| formula | space group | system | theory | remark | result |
|---|---|---|---|---|---|
| InNiO$_{3}$ (001) surface | Pnma | 10.2 Å thick | BEEF-vdW | - | electronic density of states near the Fermi level (within about 0.2 eV) 0.246 states/eV per atom; spin polarization P close to the Fermi level 41.66 %; maximum atom-resolved spin moment 0.757 μ_B |
| MnNi$_{5}$Sb | P4/mmm | neutral Sb vacancy, vs. pure elements, 28 atoms/cell | BEEF-vdW | doubtful: it includes the strain energy of another functional's geometry | ΔE$_{f}$ 2.70 eV |